Within r2SCAN+rVV10, InHgPTe in No. 160 is found to have a magnetic moment of 0.00 μB per atom.

PtTi2N in No. 63 was studied in GGA-PBEsol, where its magnetic moment equals 0.00 μB per atom.

Within r2SCAN+U, Sc2Cu2O5 in No. 33 is found to have a magnetic moment of 0.00 μB per atom.

orthorhombic TiLa2O5 was studied in HSEsol, where its magnetic moment equals 0.00 μB per atom.

In4Au6K in No. 174 was studied in r2SCAN+rVV10, where its magnetic moment equals 0.00 μB per atom.

Within r2SCAN+rVV10, PtGeTe in No. 198 is found to have a magnetic moment of 0.00 μB per atom.

Within r2SCAN+rVV10, K3Nb6SBr17 in C2/c is found to have a magnetic moment of 0.00 μB per atom.

PtAsS in No. 29 was studied in r²SCAN, where its magnetic moment equals 0.00 μB per atom.

Within r²SCAN, Ta3TiC4 in No. 65 is found to have a magnetic moment of 0.00 μB per atom.

melilite-type FeBa2Ge2O7 was studied in r²SCAN, where its magnetic moment equals 0.00 μB per atom.

SnBa3S4 in No. 221 was studied in r²SCAN, where its magnetic moment equals 0.00 μB per atom.

Ba3Si4P6 in No. 11 was studied in r²SCAN, where its magnetic moment equals 0.00 μB per atom.

NiYP in No. 194 was studied in r²SCAN, where its magnetic moment equals 0.00 μB per atom.

Cd24Mg7PbTe32 in No. 42 was studied in HSEsol, where its magnetic moment equals 0.00 μB per atom.

Sn4Ni3La3 in No. 220 was studied in r²SCAN, where its magnetic moment equals 0.00 μB per atom.

Within r²SCAN, NbCuS2 in No. 186 is found to have a magnetic moment of 0.00 μB per atom.

MoAl20Y11O48 in No. 22 was studied in r2SCAN0 (remark: the magnetic order is undecided), where its magnetic moment equals 0.01 μB per atom.

Sc16Ge15SiO56 in No. 166 was studied in r²SCAN, where its magnetic moment equals 0.00 μB per atom.

HgMgSi2P4 in No. 82 was studied in r2SCANh, where its magnetic moment equals 0.00 μB per atom.

Within r²SCAN, CuNb2CS2 in P3m1 is found to have a magnetic moment of 0.00 μB per atom.

Cd11PdC12N24 in No. 12 was studied in B3LYP (remark: the magnetic order is undecided), where its magnetic moment equals 0.04 μB per atom.

Nb3Te2 in No. 139 was studied in optB86b-vdW, where its magnetic moment equals 0.00 μB per atom.

Within r²SCAN, orthorhombic BaH2 is found to have a magnetic moment of 0.00 μB per atom.

CrMgLa2O6 in No. 2 was studied in r²SCAN (remark: the magnetic order is undecided), where its magnetic moment equals 0.20 μB per atom.